Simulation summary

Compound; Symmetry; Theory; Result; experiment
rocksalt CaSe; Fm-3m; MS2; volume 26.0 Å³/atom; -
C40 NbSi2; P6222; revPBE+D3; ΔH_f -0.77 eV atom⁻¹; formation enthalpy = -32.1 kcal/mol (298 K)
Cs₃As; P6₃cm; revTPSS; calculated band-gap energy 0.09 eV; -
Y3Fe5O12; Ia-3d; PBE+D3; magnetization M 0.25 μB per atom; saturation moment per atom = 0.25 μB (garnet, approximate value)